Simulation summary

NH2 adlayer on the Al/Cu-terminated (101) surface of θ-CuAl2, 1.41 nm² cell
functional: RPBE//rev-vdW-DF2
remark: not checked against measurements; at best metastable in rev-vdW-DF2; may be far too high, as forms that rebuild the surface were set aside
mean formation energy per adsorbate (11.4 per nm², against NH3(g) and H2(g)): -0.05 eV
mean formation energy per adsorbate (12.8 per nm², against NH3(g) and H2(g)): 0.13 eV

adsorbate layer of NH2 on Ni2Al3(10-11) with Al termination, 1.21 nm² cell
functional: r2SCAN+rVV10//rev-vdW-DF2
remark: not checked against measurements; the surface itself rearranges; at best metastable in rev-vdW-DF2; may be far too high, as forms that rebuild the surface were set aside
mean formation energy per adsorbate (14.1 per nm², against NH3(g) and H2(g)): -0.58 eV

an adlayer of CN on Rh(100), 1.16 nm² cell
functional: RPBE//rev-vdW-DF2
mean formation energy per adsorbate (13.8 per nm², against CH4(g), NH3(g) and H2(g)): 3.80 eV

adlayer of dmap on Al-terminated NiAl(100), 1.49 nm² cell, dmap: 1-dimethylamino-2-propoxide
functional: r2SCAN+rVV10//rev-vdW-DF2
remark: not checked against measurements
mean formation energy per adsorbate (0.7 per nm², against CH4(g), H2O(g), NH3(g) and H2(g)): 2.16 eV
mean formation energy per adsorbate (1.3 per nm², against CH4(g), H2O(g), NH3(g) and H2(g)): 2.26 eV
mean formation energy per adsorbate (2.0 per nm², against CH4(g), H2O(g), NH3(g) and H2(g)): 2.39 eV
mean formation energy per adsorbate (2.7 per nm², against CH4(g), H2O(g), NH3(g) and H2(g)): 2.52 eV
mean formation energy per adsorbate (3.3 per nm², against CH4(g), H2O(g), NH3(g) and H2(g)): 2.87 eV
mean formation energy per adsorbate (4.0 per nm², against CH4(g), H2O(g), NH3(g) and H2(g)): 3.04 eV